First-principles data

With r²SCAN+rVV10, we obtain for the band of the Hf-O stretch of O bonded to Hf and O (mixed with the bend of OH bonded to Hf and Si; 2 modes per cell) at the reacting site after the step O-HfCl3* + H2O2 → O-HfCl2(OOH)* + HCl (earlier: HfCl4 binds at O-H and loses Cl as HCl) on Q³ α-cristobalite SiO₂(101) surface (4.9 SiOH nm⁻²) (1.6 nm² cell) (remark: the product may have lower forms) a bond length averaged over the stretching bonds of 2.045 angstrom and a longitudinal Cartesian force constant between the bonded atoms of 14.2 eV/Å².